Calculated properties

compound, symmetry, case, theory, result
BiSrS₂F, P4/nmm, "two-dimensional (2D) nanosheet, 2-layer", r2SCAN+D3(BJ), mean NN distance 2.552 angstrom; thickness t measured between outermost atomic centres 24.71 angstrom; mean interlayer spacing ⟨d⟩ 13.93 angstrom
(112̄0)-oriented Ga₂CaAs₂ surface, R3̄m, thickness t = 6.1 Å, DFT (PBE), mean NN distance 2.535 angstrom; distance between the top and bottom atomic planes of the slab 4.276 angstrom; shortest interatomic contact 2.374 angstrom